L12 Fe₃Ga, Ge_Ga center, 1 in 8 | DFT-PBEsol | density of states within about 0.4 eV of the Fermi level: 0.650 states/eV per atom | spin polarisation near the Fermi level: -18.00 % | net spin moment of the cell: 54.71 μB | largest spin moment on one atom: 2.353 μB
Ti2MoAu in P4/mmm, neutral Mo-on-Ti antisite, 32-atom cell | DFT-r2SCAN | density of states within about 0.4 eV of the Fermi level: 0.805 states/eV per atom
1T'-TaTe2 in C2/m, Sn substituting for Te (site 1 of 3), 5.56% Sn | r2SCAN+D3(BJ) | density of states within about 0.4 eV of the Fermi level: 0.440 states/eV per atom
HfTi₆SiC₄ in P6̄m2 | DFT-PBEsol | density of states within about 0.4 eV of the Fermi level: 0.453 states/eV per atom
PtNiCu₃ in C2, Fe_Ni center, 1 in 7 | DFT-PBEsol | density of states within about 0.4 eV of the Fermi level: 0.830 states/eV per atom | spin polarisation near the Fermi level: -15.39 % | net spin moment of the cell: 4.138 μB | largest spin moment on one atom: 2.983 μB
Ag3BiTe4 in C2/m, neutral Bi-on-Ag antisite (site 2 of 2), 24-atom cell | DFT-r2SCAN | density of states within about 0.4 eV of the Fermi level: 0.379 states/eV per atom
Cu₃AlS₄ in I4̄2m, V_Cu⁰ center (site 2 of 2), 40-atom cell | optB88-vdW | density of states within about 0.4 eV of the Fermi level: 0.644 states/eV per atom
Ta₄Ir₅ in I4/mmm, Pd_Ir center (next to 6 Ir and 6 Ta), 1 in 15 | DFT-HSE06 | density of states within about 0.4 eV of the Fermi level: 0.509 states/eV per atom
Mo₈P₅ in Pm | SG4 | density of states within about 0.4 eV of the Fermi level: 0.564 states/eV per atom
MgYPd2 in P4/mmm, Ag substituting for Mg, 1 in 8 | r2SCAN+SOC | density of states within about 0.4 eV of the Fermi level: 0.385 states/eV per atom
WMo₂VSe₈ in Pmm2, Hᵢ⁰ center, 24-atom cell | HSEsol+SOC | density of states within about 0.4 eV of the Fermi level: 0.162 states/eV per atom
La₈SiBi₅ in I4̄ | DFT-r2SCAN | density of states within about 0.4 eV of the Fermi level: 0.896 states/eV per atom